{"formula": "V6Hf3LaSr8O27", "sg": "P-31m, #162", "xc": "DFT (r2SCAN)", "elastic shear modulus [GPa]": 101, "Young's modulus E [GPa]": 257}
{"formula": "CrB-type YGe (111)", "xc": "DFT (r2SCAN)", "γ_surf [J/m2]": 1.01}